{"formula": "orthorhombic Nb3W2Mo", "sg": "#38", "xc": "DFT (PBEsol)", "remark": "without LO-TO splitting", "highest Γ-point phonon frequency [cm^-1]": 257}
{"formula": "monoclinic SnTeS4", "sg": "#12", "xc": "HSE06+D3", "calculated bandgap energy [eV]": 1.33}